Computed values

With HSE06 on r2SCAN geometries, we obtain for an O atom (bonded to 2 In and 1 Zn; 2.52 Å from the defect) at an O vacancy (charge 0; the missing O was bonded to 3 In; nearest metals In at 1.9 Å, In at 2.0 Å, In at 3.0 Å, Zn at 3.3 Å and In at 3.6 Å) in amorphous InGaZnO4 of low density (4.75 g/cm³) (remark: such values missed their lab check; a learned potential made the glass) a nuclear quadrupole coupling constant C_Q of ¹⁷O of 5.61 MHz.